GGA-PBEsol gives a sheet of SnSeS (+0.75% biaxial strain in its plane) an electron affinity of 5.46 eV.